Simulation summary

r²SCAN+rVV10 predicts that the reaction O-VOCl2* + NH3 → O-VOCl(NH2)* + HCl (co-reactant's ligand exchange; following O-H* + VOCl3 → O-VOCl2* + HCl; the grafted V is bonded to one O of the surface) on α-cristobalite SiO<sub>2</sub>(101) with single silanols (one OH per surface Si) at 4.9 per nm² (1.63 nm² cell) has a TS distance between the V and N atoms that become bonded of 1.92 Å, a TS distance between the H and O atoms that become bonded of 1.18 Å, a TS distance between the H and Cl atoms that become bonded of 1.51 Å, a transition-state interatomic distance of the N–H bond broken in the reaction of 1.31 Å, a transition-state interatomic distance of the O–H bond broken in the reaction of 1.25 Å and a transition-state interatomic distance of the V–Cl bond broken in the reaction of 3.84 Å.